First-principles data

With harmonic transition-state theory on RPBE//rev-vdW-DF2, we obtain for the dissociation of adsorbed NO into adsorbed N and O on Ru(10-11) a log10 of the forward rate coefficient in s⁻¹ at 200 °C of 11.6, a log10 of the forward rate coefficient in s⁻¹ at 300 °C of 11.9, a log10 of the forward rate coefficient in s⁻¹ at 400 °C of 12.1 and a 300 °C reverse rate constant per site at unit coverages, log10(k/s⁻¹) of -7.5.